Within r²SCAN+rVV10, a gain peak (mostly the N-H stretch of hydrogen-bonded NH bonded to two Si; the higher in wavenumber of 2 such) in the infrared difference spectrum (after less before, reacting groups only, field normal to the surface, 20 cm-1 line width) of the step N-H* + SiH2I2 → N-SiH2I* + HI on (0001) surface of β-Si3N4 bearing 6.0 NH2 and 6.0 NH per square nanometer (cell area 1.5 nm²) (remark: not checked against measurements; the product may have lower forms) is found to have an infrared intensity gained (per cell, as that of one line of the same height) of 20 km/mol.
gadolinium- and germanium-doped Pca2_1 Hf0.5Zr0.5O2 with the two dopants on 6.25% and 3.12% of the cation sites respectively and 1.56% of the O sites vacant for charge compensation (stress-free, one Zr15Hf14Gd2GeO63 SQS, homogeneous ferroelectric reversal along the tetragonal-mediated path) was studied in HSE06 on r²SCAN+rVV10 geometries (remark: 4f levels left out), where its calculated band gap (at the transition state) equals 5.24 eV.